Formula; Space group; System; Theory; Remark; Magnetic moment [μB per atom]
hexagonal manganese monoselenide; P6₃/mmc; -; GGA-PBE; not the ground state; 1.60
HfVSe4; P2/m; -0.75% biaxial strain in the (100) plane; GGA-PBEsol; -; 0.19
D03 Fe₃Ga; Fm3̄m; ferromagnetic configuration; LDA (VWN); -; 1.42
orthorhombic ZnGeCrO₄; Pnma; -; r²SCAN; -; 0.56
tetragonal CdFeO₂; P4/mmm; -; r²SCAN+rVV10; -; 0.95
SrCoAsO2; P4/mmm; -; DFT-LDA; -; 0.35
Ba2TiTaO6; P4/mmm; -; r²SCAN; -; 0.07
orthorhombic FeNiB; Fmmm; -1% (010) biaxial strain; DFT-LDA; -; 0.67